Calculated properties

Q: What does scalar-relativistic MP2 give for an isolated pair of neutral Cu and Ag atoms (lowest electronic state found, classical scattering by the repulsive part of the potential, by centre-of-mass energy) (remark: not checked against measurements)?
A: The momentum-transfer cross section (at 100 eV) is 4.25 Å².

Q: What does optB88-vdW//rev-vdW-DF2 give for the surface reaction CH3CCH_ads → CH2CCH_ads + H_ads on IrAl(110), Al/Ir termination (remark: the same calculation in rev-vdW-DF2 missed its lab check)?
A: The activation barrier from the adsorbed reactant is 1.22 eV and the energy of the transition state relative to the gas-phase reactant is -1.33 eV.

Task: estimate the transition-state theory on r2SCAN+rVV10 (no better than guessing on published processes) result for the initial uptake of (cyclopentadienyl)tris(dimethylamido)hafnium with no inhibitor on amorphous MoO3 with 4.1 OH per nm² (a model of molybdenum's native oxide) versus amorphous SiO2 with 4.1 OH per nm² (precursor at 10 Pa) (remark: this method missed its lab check on sticking probabilities; first steps on ideal surfaces, not a film's selectivity; one patch of a glass that a learned potential made; the slab has a lower form; this approach missed its lab check on selectivity; uptake on oxidised Mo may be too high).
Answer: log10 of the uptake rate on oxidised Mo over that on SiO2 (150 °C) 0.0, log10 of the uptake rate on oxidised Mo over that on SiO2 (250 °C) 0.0 and log10 of the uptake rate on oxidised Mo over that on SiO2 (350 °C) 0.0

Q: What does optB88-vdW//rev-vdW-DF2 give for C2H6* → C2H5* + H* on the Al-terminated RuAl(100) surface (remark: the same calculation in rev-vdW-DF2 missed its lab check)?
A: The activation barrier from the adsorbed reactant is 1.48 eV and the energy of the transition state relative to the gas-phase reactant is 1.23 eV.

Q: What does rev-vdW-DF2//r2SCAN+rVV10 give for the reaction [C2H3O2]* + Ru(acac)2(CO)2 → [C2H3O2]Ru(acac)2(CO)* + CO (Ru(acac)2(CO)2 = bis(acetylacetonato)dicarbonylruthenium) at a full inhibitor layer of acetic acid (bound by AcOH + OH* → C2H3O2* + H2O; 3.4 per nm²), less one molecule per cell, on amorphous SiO2 surface with an OH density of 4.1 nm⁻² (1.45 nm² cell) (remark: not checked against measurements; an unconfirmed saddle; one patch of a glass that a learned potential made; the slab has a lower form)?
A: The transition-state energy (relative to the separated reactants) is 1.73 eV and the activation barrier (from the adsorbed state) is 2.63 eV.

Task: estimate the PBEsol + SOC + Boltzmann transport result for bcc W(110) roughened by a compact island of about half a monolayer of its own atoms (114 Å² surface cell) (remark: the same calculation in r2SCAN missed its lab check).
Answer: diffuseness 1 - p of electron scattering (share of drift momentum lost, 0 if specular) 0.741, added resistivity times thickness per surface of a thick film (averaged over current directions) 11.68 μΩ cm nm, added resistivity times thickness per surface of a thick film (current along [001]) 13.92 μΩ cm nm and added resistivity times thickness per surface of a thick film (current along [1-10]) 9.44 μΩ cm nm

Task: estimate the r2SCAN + SOC result for Hf2CuSb3 (P-4m2) (r2SCAN structure).
Answer: ballistic conductance per area (across the (001) plane) 0.250 ×10¹⁵ S/m², ballistic conductance per area (across the (100) plane) 0.493 ×10¹⁵ S/m², ballistic conductance per area (across the (110) plane) 0.459 ×10¹⁵ S/m², ballistic conductance per area (across the (101) plane) 0.465 ×10¹⁵ S/m² and ballistic conductance per area (across the (111) plane) 0.448 ×10¹⁵ S/m²

Task: estimate the rev-vdW-DF2 result for NHN* → NH* + N* on Cu(111) (remark: this method missed its lab check).
Answer: activation barrier from the adsorbed reactant 1.22 eV

Q: What does RPBE//rev-vdW-DF2 give for adsorbed atomic Cl on Si-terminated Mo5Si3(110) (remark: the same calculation in rev-vdW-DF2 missed its lab check)?
A: The adsorption energy (negative if bound) is -3.35 eV and the formation energy (against HCl(g) and H2(g)) is -1.15 eV.

Task: estimate the HSE06 on r2SCAN+rVV10 geometries result for the 180° domain wall on (100) in polar orthorhombic (Pca21) HfO2 (with the tetragonal pattern reversed and the polar layers in register, strained across the polar axis by +3% along a and 0% along b) (remark: not checked against measurements).
Answer: wall energy 402.6 mJ/m² and barrier for the whole wall to move one step (with oxygen crossing the cation plane) 29.7 mJ/m²

Q: What does DFT-r2SCAN give for an O atom (bonded to 1 In and 2 Ga; 2.74 Å from the defect) at interstitial H (charge -1; as H on metal; nearest metals Ga at 1.7 Å, Ga at 1.8 Å, Ga at 2.5 Å, In at 2.8 Å and Ga at 3.2 Å) in a-InGaZnO4 (cooling rate 270 K/ps) (remark: not checked against measurements; a learned potential made the glass; usually not the lowest form at this charge; includes a lasting rearrangement of the glass; without the cell's charged background, about 0.2 eV higher per unit of positive charge; with the core hole its sign may differ)?
A: The initial-state O 1s binding-energy shift (relative to its element's mean in the defect-free film) is -0.43 eV and the initial-state O 1s binding-energy shift (relative to the same atom without the defect) is -0.23 eV.

Q: What does LAK on r2SCAN geometries give for 3C-SiC (F-43m) with Te on 6.25% of the C sites (3.0×10²¹ cm⁻³) (periodic array of neutral dopants, at the undoped r2SCAN lattice, no spin-orbit coupling) (remark: not checked against measurements)?
A: The shift on doping of the lowest level into which the conduction band edge splits is -1.807 eV, the spectral weight of the lowest level into which the conduction band edge splits is 31 %, the shift on doping of the second-lowest level into which the conduction band edge splits is 0.086 eV and the spectral weight of the second-lowest level into which the conduction band edge splits is 66 %.

Q: What does rev-vdW-DF2 give for CCCCO adsorbed on the Ru (10-11) facet (remark: this method missed its lab check)?
A: The formation energy (against CH4(g), H2O(g) and H2(g)) is 5.16 eV.

Q: What does RPBE on r2SCAN+rVV10 geometries give for a shorted metal-ferroelectric-metal structure of Pca2_1 Hf0.5Zr0.5O2(001) with W(110) as top and bottom electrodes (8 cation planes thick, ordered alloy, bcc W strained to fit the film, abrupt single-domain model, polarization counted from cubic fluorite, with 1/2 O removed for each outermost cation at its top interface, polarized toward the top interface) (remark: the same calculation in HSE06 missed its lab check)?
A: The electron barrier (interface that the polarization points away from) is 1.35 eV, the electron barrier (interface that the polarization points toward) is 0.92 eV, the hole barrier (interface that the polarization points away from) is 2.81 eV and the hole barrier (interface that the polarization points toward) is 3.24 eV.

Task: estimate the r2SCAN+rVV10 result for pseudomorphic tungsten on aluminum (111) (remark: this method missed its lab check on wetting).
Answer: energy per atom to add monolayer 1 from the unstrained bulk metal (negative if it wets) 1.29 eV, energy per atom to add monolayer 2 from the unstrained bulk metal 0.24 eV, energy per atom to add monolayer 3 from the unstrained bulk metal 0.45 eV, change in surface energy from the first monolayer, against the bulk metal 3.01 J/m², binding energy per atom of the first monolayer against free atoms (positive if bound) 7.06 eV and energy per atom to bury the first monolayer under the substrate's top layer -1.11 eV

Task: estimate the HSE06 on r2SCAN geometries result for an O atom (bonded to 3 Ga; 2.65 Å from the defect) at interstitial H (charge -1; as H on metal; nearest metals Ga at 1.6 Å, Ga at 2.0 Å, Ga at 2.7 Å, Ga at 2.8 Å and Ga at 3.2 Å) in amorphous Ga2O3 (a-Ga2O3) (remark: such values missed their lab check; a learned potential made the glass; usually not the lowest form at this charge).
Answer: quadrupole coupling C_Q of ¹⁷O 5.49 MHz